DFT results

film of Ta2Te3(20-1) on body-centered cubic W(110) | r2SCAN+rVV10 | work of separation: 1.53 J/m² | shortest distance across: 2.67 Å | contact potential: -0.266 eV
film of BiS2(110) on hexagonal MoS2(0001) | r2SCAN+rVV10 | work of separation: 0.306 J/m² | shortest distance across: 3.20 Å | interface dipole: -0.0754 eV